First-principles data

formula	symmetry	case	method	remark	result
tetragonal francium calcium chloride Fr₂CaCl₄	I4/mmm, no. 139	-	DFT-r2SCAN	-	calculated direct band gap 5.532 eV
monoclinic LuSbI₆	C2, no. 5	-1% (001) biaxial strain	r2SCAN+D3(BJ)	-	longest center-to-vertex distance in the Lu coordination polyhedron 2.971 angstrom; out-of-plane strain ε_⊥ for the (001) orientation 0.443 %
orthorhombic rubidium potassium palladium bromide RbKPdBr₄	Pmmm, no. 47	-	vdW-DF2	without LO-TO splitting	highest phonon wavenumber at q = 0 (without LO–TO splitting) 213 cm-1
V3Mo3Al2C4	P3m1	-	DFT-HSE06	-	D(E) averaged from about 0.4 eV below to about 0.4 eV above E_F 0.464 states/eV per atom
Sc2AgAl	P4/mmm	-	PET-OMat-S (machine-learned potential)	-	ΔH_f -0.37 eV per atom
trigonal Na-Mg-Au-In compound NaMgAu₂In₂	P3̄m1, no. 164	-	r2SCAN+SOC	-	ΔH_f -0.39 eV per atom
tetragonal K₂SCl₄	I4/mmm, no. 139	-	SevenNet-l3i5 (machine-learned potential)	-	ΔH_f -1.20 eV per atom
monoclinic LuSc₃C₂F₄	Cm, no. 8	-	HSE06+D3(BJ)	doubtful	CBM effective mass 0.63 m₀
rhombohedral silver chloride AgCl₃	R3̄m, no. 166	-	PET-MAD-S 1.6 (machine-learned potential)	-	ΔH_f -0.31 eV per atom
orthorhombic NbNS	Immm, no. 71	-	DFT-r2SCAN	-	D(E) averaged from about 0.2 eV below to about 0.2 eV above E_F 0.248 states/eV per atom
hexagonal YHBr₂	P6₃/mmc, no. 194	-	B3PW91	-	calculated direct band gap 5.031 eV
BaPdH2	R-3m	-	DFT-PBEsol	without LO-TO splitting	highest phonon wavenumber at q = 0 (without LO–TO splitting) 1815 cm-1
tetragonal copper titanium telluride Cu₄TiTe₄	I4̄2m, no. 121	-	B3PW91	-	volume per atom 24.4 Å3/atom
tetragonal gold copper indium sulfide AuCuIn₂S₄	I4̄, no. 82	-	BEEF-vdW	-	volume per atom 23.8 Å3/atom
orthorhombic SnSe (tin selenide)	Fmm2, no. 42	at 3 gigapascals	vdW-DF3-opt2	-	D(E) averaged from about 0.2 eV below to about 0.2 eV above E_F 0.201 states/eV per atom; Fermi-surface average of v_F 5.298 10⁵ m/s
trigonal W₂Mo₂Se₅Te₃	P3m1, no. 156	-	mTASK	-	reciprocal of the direction-averaged inverse hole effective mass 1.161 m₀
orthorhombic ThTeF₂	Pmmn, no. 59	-1.6% uniaxial deformation along [001]	DFT-HSE06	-	calculated direct band gap 2.148 eV; strain energy E_s 1.314 meV atom⁻¹; longitudinal stress in uniaxial tension (+) or compression (−) -1.359 GPa
tetragonal Ti-Rh-Pd compound Ti₄RhPd	P4/mmm, no. 123	-	MACE-MPA-0 (machine-learned potential)	-	stiffness matrix element C44 86.85 GPa; Voigt-Reuss-Hill Poisson ratio ν_VRH 0.331; longitudinal sound velocity v_l (polycrystalline) 6.063 km s⁻¹; speed of sound (shear waves, polycrystal) 3.045 km s⁻¹; elastic Debye temperature θ_D 405.7 K
monoclinic Nb-Co-Rh compound Nb₁₀CoRh	C2/m, no. 12	-	DFT-HSE06	-	ΔH_f -0.06 eV per atom
orthorhombic LaSnSiSb	Pmmm, no. 47	-	PET-OMat-S (machine-learned potential)	-	maximum zone-centre vibrational frequency of the computational cell 168.2 cm-1
monoclinic SrPbCdO₂Br₂	Cm, no. 8	in the unit cell of BaPbCdO₂Br₂	DFT-HSE06	-	average nearest-neighbour interatomic distance 2.454 angstrom; ⟨d⟩ from the Sr site to its 3 NNs 2.464 angstrom
monoclinic Ti₂SiGe₃	C2, no. 5	-	vdW-DF3-opt2	-	calculated VBM–CBM gap 0.00 eV
cubic Sr₃NF₃	Pm3̄m, no. 221	-	PET-MAD-S 1.6 (machine-learned potential)	-	VRH shear modulus G 42.67 GPa; isotropic Young's modulus in the Voigt–Reuss–Hill (VRH) scheme 105.2 GPa; stiffness matrix element C11 142.8 GPa; stiffness matrix element C12 26.97 GPa; stiffness matrix element C44 34.71 GPa; Voigt-Reuss-Hill Poisson ratio ν_VRH 0.233
rhombohedral MgCdSeTe	R3m, no. 160	at 4 gigapascals	MS0	-	volume per atom 28.3 Å3/atom
rhombohedral strontium lanthanum hafnium oxide SrLa₂HfO₆	R3, no. 146	-	RS-DDH	-	calculated VBM–CBM gap 6.45 eV
tetragonal W-Cu-Ni compound W₂CuNi	P4/mmm, no. 123	-	DFT (LDA)	-	calculated VBM–CBM gap 0.00 eV
orthorhombic BeHF	I2₁2₁2₁, no. 24	-	PET-MAD-S 1.6 (machine-learned potential)	-	volume per atom 10.5 Å3/atom
tetragonal cadmium magnesium sulfide CdMgS₂	P4/mmm, no. 123	-	DFT-PBEsol	-	volume per atom 18.7 Å3/atom
orthorhombic Rh-Cu-Ti compound Rh₂CuTi₃	Cmmm, no. 65	-	PET-OMat-S (machine-learned potential)	-	VRH shear modulus G 32.87 GPa; isotropic Young's modulus in the Voigt–Reuss–Hill (VRH) scheme 92.36 GPa; Voigt-Reuss-Hill Poisson ratio ν_VRH 0.405; longitudinal sound velocity v_l (polycrystalline) 5.172 km s⁻¹; speed of sound (shear waves, polycrystal) 2.065 km s⁻¹; elastic Debye temperature θ_D 283.5 K
tetragonal zinc aluminum tin nitride ZnAl₆SnN₈	P4̄2m, no. 111	-	DFT-r2SCAN	-	ΔH_f -1.18 eV per atom
triclinic GaTeH	P1, no. 1	-	HISS	-	calculated VBM–CBM gap 2.22 eV
rhombohedral CsRbSrTe₂O₈	R3m, no. 160	-	SevenNet-l3i5 (machine-learned potential)	-	ΔH_f -1.53 eV per atom